Crystal  Space group  Case  Method  Result  measured
TlScZrS₆  C2/c  -  r2SCAN+rVV10  density 4.49 g cm⁻³; energy above the convex hull of competing phases 26 meV/atom; atomization energy per atom 4.77 eV/atom  -
Eu₂SeF₂  P3̄m1  -  PBE  density 6.47 g cm⁻³; energy above the convex hull of competing phases 33 meV/atom; atomization energy per atom 4.80 eV/atom  -
V2O(PO4)  I41/amd  -  r2SCAN  density 3.94 g cm⁻³; energy above the convex hull of competing phases -12 meV/atom; atomization energy per atom 5.91 eV/atom; total density of states (TDOS) at EF 0.13 per eV per atom  -
LiMn₂AsO₆  R3  -  r2SCAN+U  density 5.07 g cm⁻³  -
CoMnFeO₄  Imma  -  r2SCAN+U  density 5.13 g cm⁻³  -
hexagonal LiCdBO₃  -  -  r2SCAN  density 4.56 g cm⁻³; energy above the convex hull of competing phases -19 meV/atom; atomization energy per atom 5.04 eV/atom  density 4.5 g/cm³ (hexagonal, single crystal)
CaN  R3̄m  -  HSE06  density 2.87 g cm⁻³  -
CoFeS₄  P2₁/c  -  r2SCAN+rVV10  density 4.88 g cm⁻³; energy above the convex hull of competing phases 23 meV/atom; atomization energy per atom 4.22 eV/atom; total density of states (TDOS) at EF 0.13 per eV per atom  -
monoclinic V₂O₃  -  -  r2SCAN+U+rVV10  density 4.93 g cm⁻³; energy above the convex hull of competing phases -42 meV/atom  V2O3 (R-3c): density 4.87 g/cm³ (293 K)
KAuSe  P6̄m2  -  r2SCAN+rVV10  density 6.57 g cm⁻³; energy above the convex hull of competing phases 63 meV/atom; atomization energy per atom 3.22 eV/atom; total density of states (TDOS) at EF 0.05 per eV per atom  -
TlF  R3̄  -  r2SCAN+rVV10  density 7.19 g cm⁻³; atomization energy per atom 3.39 eV/atom  TlF (Pbcm): density 8.36 g/cm³ (293 K), cohesive energy 582 kJ/mol (heats of formation)
TlNiCl₃  R3̄m  -  r2SCAN+U+rVV10  density 5.34 g cm⁻³; energy above the convex hull of competing phases 7 meV/atom  -
Rb₂CoPdF₆  P4/mmm  -  r2SCAN+U  density 4.98 g cm⁻³  -
Hg3ScBr6  C2/m  -  r2SCAN+rVV10  density 6.25 g cm⁻³; atomization energy per atom 2.60 eV/atom  -
BaCaAu₂Ge₂  P3̄m1  no spin  r2SCAN  density 8.19 g cm⁻³; atomization energy per atom 3.85 eV/atom; total density of states (TDOS) at EF 0.399 per eV per atom  -
KAlO₂  P2₁2₁2₁  -  r2SCAN  density 2.85 g cm⁻³; energy above the convex hull of competing phases -147 meV/atom; atomization energy per atom 5.34 eV/atom  -